Compound	Symmetry	System	Theory	D(E) averaged from about 0.4 eV below to about 0.4 eV above EF [states/eV per atom]
Zr₂AgS₄	Fd3̄m	sulfur-site chlorine, 1 in 32	r²SCAN-L	0.432
4Hb-TaS₂	P6₃/mmc	-	rVV10	0.542
HfPd₆In	P4/mmm	neutral vacant indium site, 32-atom cell	GGA-PBEsol	0.676
YAu₂Al₃	P6/mmm	-	WC	0.287